Calculated properties

compound  space group  case  theory  remark  result
Ge on Ga's site with added H near the interface of SiO2 on the polar faces of GaN  -  3.2 Å into the GaN from interface 1, the Ga face, (0001), of GaN against SiO2  HSE06  one site in one model  total spin magnetisation in charge state +2 0.00 μB
otherwise pristine GaAs(001)-(2×4)β2  -  reaction H2(g) + CH3* → H* + CH4(g) (exchange with a surface group; the molecule's H atom bonds to the surface group's C atom, and the rest of the molecule stays on the surface) at a surface Ga atom at the trench's edge, H adsorbed on a neighbouring As atom, 2.55 nm² slab cell  transition-state theory on HSE06-D3(BJ)//r2SCAN+rVV10  not checked against measurements  base-10 logarithm of the per-site rate (s⁻¹, per free site) of barrier crossing from the gas at 1 Torr and 400 °C -7.1; base-10 logarithm of the per-site rate (s⁻¹, per free site) of barrier crossing from the gas at 1 Torr and 550 °C -5.3; base-10 logarithm of the per-site rate (s⁻¹, per free site) of barrier crossing from the gas at 1 Torr and 700 °C -4.0
4H-SiC  -  Ga–B complex (GaSi–BSi), 4H polytype, charge -1, spin 1/2, on the hexagonal site of Si and the hexagonal site of Si, about C1 symmetry, nucleus: B with 4 C at 1.67 to 1.82 Å, part of the defect, 1.67 Å from the atom with the most spin  HSE06  -  ¹¹B quadrupolar coupling constant CQ 0.71 MHz; electric field gradient asymmetry parameter 0.64; net spin within the atom's Voronoi cell 0.002 electrons; s-orbital spin population in the atom's PAW sphere -0.004 electrons; spin-up minus spin-down p occupation in the atom's PAW sphere -0.001 electrons
2×1-reconstructed (100) face of germanium with each row consisting of identically oriented OH–Ge–Ge–H dimers  -  band of the torsion of OH bonded to Ge (the higher in wavenumber of 2 such; one mode per cell) at the reacting site after the step O-H* + SiMe3(NMe2) → O-SiMe3* + HNMe2, cell area 1.3 nm²  rev-vdW-DF2  not checked against measurements; the product may have lower forms  out-of-plane IR intensity per cell 1.1 km/mol
a-In-Ga-O (cation ratio In:Ga = 2:1)  -  In atom (bonded to 6 O; 2.77 Å from the defect) at an O vacancy (charge +2; the missing O was bonded to 2 In and 1 Ga; nearest metals Ga at 2.6 Å, In at 2.6 Å, In at 2.8 Å, In at 3.2 Å and In at 3.4 Å)  LAK on r2SCAN geometries  such values missed their lab check, which had only other elements; a learned potential made the glass; includes a lasting rearrangement of the glass  indium-115 quadrupolar coupling C_Q 297 MHz
Pt  No. 225  substitutional Mn on the Pt site at the maximum of the generalized stacking fault energy (GSFE) curve for 1/6[11-2] slip on the (111) plane  r²SCAN  -  magnetic moment of the manganese atom on the lattice site closest to the fault 4.05 μB; magnetic moment of the manganese atom at a site remote from the fault plane 4.01 μB
amorphous 5:1:6 indium-gallium-zinc oxide  -  O atom (bonded to 1 In, 1 Ga and 2 Zn; to 1 In and 3 Zn without the defect; 3.45 Å from the defect) at an O vacancy holding two H (charge 0; as two H on metals; the missing O was bonded to 4 Zn; nearest metals Zn at 1.9 Å, Zn at 1.9 Å, Zn at 1.9 Å, Zn at 2.2 Å and Ga at 3.5 Å)  HSE06 on r2SCAN geometries  such values missed their lab check; a learned potential made the glass  nuclear quadrupole coupling constant C_Q of ¹⁷O 2.58 MHz
Rh(100) surface carrying 0.9 adsorbed hydrogen atoms per nm², with no termination before adsorption  -  1.15 nm² surface cell  r2SCAN+rVV10  its electronic state is in doubt  broken back-bond count per simulation cell 0
polar orthorhombic (Pca21) ZrO2 with Al on 6.25% of the cation sites and H on 3.12% of the anion sites  -  stress-free, one quasi-random Zr30Al2O62H2 cell  r2SCAN+rVV10  not checked against measurements  lattice constant a 5.268 Å; b 5.033 Å; c lattice parameter 5.044 Å
transition state of the gas-phase oxidative addition Rh(hfac)(CO) + CH4 → RhH(hfac)(CH3)(CO)  -  singlet path, step 2 of 2; hfac: hexafluoroacetylacetonate  ωB97X-D3(BJ)  -  imaginary frequency magnitude 615 cm^-1; Hirshfeld group charge Q of the atoms originating from the first reactant 0.02 e
GaN(0001) with 75 % Cl coverage relative to top-layer Ga  -  reaction Ga* + Cl* + H(Me2amd)(g) → Ga(Me2amd)* + HCl(g) (Me2amd = N,N'-dimethylacetamidinate) at a top Ga atom (originally bonded to 3 N and 2 Cl), 1.05 nm² surface cell  HSE06-D3(BJ)//r2SCAN+rVV10  not checked against measurements; the polar slab has an unscreened field  ΔE of ligand uptake 0.15 eV
wurtzite AlN  P63mc  Ca on Al's site next to a vacancy of Al, net spin 1 μB at charge +1 and 0 μB at charge 0  r²SCAN  the same atoms are lower as another defect; such energies were too low in their lab check  vertical PL energy, conduction band electron captured by the defect at q = +1 3.41 eV; vertical photoionization energy for electron emission from charge state 0 4.52 eV; vertical emission energy for radiative hole capture at charge state 0 0.38 eV; E_abs for hole photoemission to the valence band from q = +1 (vertical) 1.50 eV